* CaAu5Si2 (Immm), -1% uniaxial deformation along [010]: DFT-r2SCAN distance from Ca to its farthest first-shell neighbor 3.865 Å, avg. transverse strain εT 0.409 %